DFT results

the step (CH3)2NNH2* → CH3N(CH2)NH2* + H* on COD-precovered Ru(0001) (1.3 COD/nm²) (1.59 nm² cell, cod: 1,5-cyclooctadiene) was studied in optB88-vdW//rev-vdW-DF2 (remark: the same calculation in rev-vdW-DF2 missed its lab check on clean surfaces' barriers), where its transition-state energy relative to the adsorbed reactant equals 0.72 eV.

the reaction CH4* → CH3* + H* on Si-terminated C54-TiSi2(111) precovered with 10.3 CH3 per nm² (in-plane cell area 1.36 nm²) was studied in optB88-vdW//rev-vdW-DF2 (remark: the same calculation in rev-vdW-DF2 missed its lab check on clean surfaces' barriers; the surface itself rearranges; the layer rearranges into a lower form than its reference; the layer has a lower arrangement that the search missed; the barrier may be too high, as the path starts above the reactants' lowest state; counts from the reactant's rearranged layer; the top may be too high, as its layer is in a higher form than the reactant's; may include a further rebuilding of the surface), where its transition-state energy relative to the adsorbed reactant equals 3.09 eV.

the reaction Co(iPr-amd)* → Co(CH3CH(CH3)NC(CH2)NCH(CH3)CH3)* + H* on Co/Si-terminated CoSi2(110) (iPr-amd: N,N'-diisopropylacetamidinate) was studied in RPBE//rev-vdW-DF2 (remark: a much lower path may exist), where its transition-state energy relative to the adsorbed reactant equals 1.98 eV.

the dissociation of adsorbed MoNBr3 into adsorbed MoNBr2 and Br on Mo/N-terminated β-Mo2N(001) was studied in optB88-vdW//rev-vdW-DF2 (remark: the same calculation in rev-vdW-DF2 missed its lab check), where its transition-state energy relative to the adsorbed reactant equals 0.04 eV.